DFT results

Formula; Space group; Method; Result
AgCs; Fm-3m; HSE06; calculated min. direct gap 1.24 eV
TcReTl₂S₄; P1; G0W0 with spin-orbit coupling; calculated band gap 1.5 eV